DFT results

B2 CoFe(110) surface (space group Pm-3m, #221), 10.0 Å thick layer; WC; total magnetic moment per atom: 2.3 μB/atom